Q: What does rVV10 give for a Bi_{Te} center (site 3 of 4) in Mo3 S4 Ta1 Te4 [Pm] (on 1 of 8 sublattice sites)?
A: The substitution energy is 1.0 eV.

Q: What does SG4 give for Cu substituting for Ag in SrAg2GeS4 [I222] (1 in 8)?
A: The substitution energy is -0.1 eV.

Task: estimate the r2SCAN result for W substituting for V in Cu3V2O8 [P21/c] (1 in 4) (remark: not the ground state; doubtful).
Answer: substitution energy 0.8 eV

Task: estimate the HSE06 result for a Br_{Cl} center (site 1 of 2) in Cl2 Cu1 Ga1 I2 [P1] (on 1 of 12 sublattice sites).
Answer: substitution energy 0.3 eV